Simulation summary

Pt(001) on BaO(001) (rock salt structure) by r2SCAN+rVV10 -> spacing 2.54 Å
Rh (001)/β-gallia-type Ga2O3 (010) by r2SCAN+rVV10 -> spacing 1.52 Å